Calculated properties

Formula & System & Functional & Remark & Result \\
\hline
low-cristobalite SiO2(101) with 4.9 single silanol groups per square nanometre & reaction O-H* + SiMe3(OMe) → O-SiMe2(OMe)* + CH4 (first ligand exchange), periodic surface cell, 1.63 nm² & HSE06-D3(BJ)//r2SCAN+rVV10 & r2SCAN+rVV10 missed its lab check on barriers & energy barrier measured from the adsorbed state 2.04 eV; apparent barrier referenced to separated reactants 1.18 eV; reverse activation barrier measured from the adsorbed final state 3.25 eV \\
F-terminated m-HfO2(-111) (18.3 F nm⁻²) & ligand transfer F* + GaCl3 → Cl* + GaFCl2, which hands Cl to a top Hf atom (originally bonded to 5 F and 3 O), 1.31 nm^2 surface supercell & ωB97M-V//r2SCAN+rVV10 & r2SCAN+rVV10 missed its lab check on barriers; a higher saddle may lie on the way; other bonds change too; the starting site has a lower form; the surface is metastable, as it has a lower form & energy barrier from the adsorbed state 0.73 eV; energy of the TS referenced to the separated reactants -0.30 eV; reverse reaction barrier with the products still adsorbed 0.28 eV; E_a,overall (largest rise from any state to a later one, incl. desorption) 1.78 eV \\
Si(100)-(2×1), with one H on each dimer atom & reaction Si-H* + AlMe2Cl → Si-AlMeCl* + CH4 (ligand exchange on a hydrogen-ended surface), 1.18 nm² cell & rev-vdW-DF2//r2SCAN+rVV10 & not checked against measurements & reaction barrier with respect to the adsorbed initial state 1.08 eV; E(TS) − E(separated reactants) 0.49 eV; E(TS) − E(adsorbed products) 1.34 eV; overall ΔE‡ including the desorption step (greatest rise from any state to any that follows it) 1.08 eV \\
amorphous Si3N4 with 4.3 NH2 and 4.3 NH per 100 Å² of surface & reaction [C5H7O2]* + Mo(PhEt)2 → [C5H7O2]Mo(PhEt)* + PhEt (Mo(PhEt)2 = bis(ethylbenzene)molybdenum) at a full inhibitor layer of acetylacetone (enol) (bound by Hacac + NH2* → C5H7O2* + NH3; 3.4 per nm²), less one molecule per cell,, simulation cell cross-section 1.16 nm² & r2SCAN+rVV10 & not checked against measurements; crowded by its periodic images; from a constrained structure, not a true saddle; its edge-sharing tetrahedra may be unusually reactive; one patch of a glass that a learned potential made; the slab has a lower form; the top may be a constrained point on the way into the layer & reaction barrier from the adsorbed state 1.35 eV \\